Computed values

With PBE, we obtain for Cr₃Mn₃Ga₂C₂ (R3̄m, rhombohedral) a magnetic moment per atom of 0.2 μB per atom.

Calculations on Ta₃Mn₅Sn₂ (R3̄m, rhombohedral) with r2SCAN yield a magnetic moment per atom of 1.1 μB per atom.

Calculations on NiSeO₃ (nickel(II) selenite) (Pnma, orthorhombic) with r2SCAN yield a magnetic moment per atom of 0.0 μB per atom.

With PBE, we obtain for CaHf2SnO6 (R-3) a magnetic moment per atom of 0.0 μB per atom.

With r2SCAN+D4, we obtain for demicheleite-(Br) (BiSBr) (Pnma) a magnetic moment per atom of 0.0 μB per atom.

Calculations on Ti₅Cu₃As₆ (P3̄m1, trigonal) with r2SCAN yield a magnetic moment per atom of 0.0 μB per atom.

Calculations on RbAgTe₂ (I4/mmm, tetragonal) with r2SCAN+rVV10 yield a magnetic moment per atom of 0.0 μB per atom.

With HSEsol, we obtain for GaTaO₄ (gallium orthotantalate) (Pc, monoclinic) a magnetic moment per atom of 0.0 μB per atom.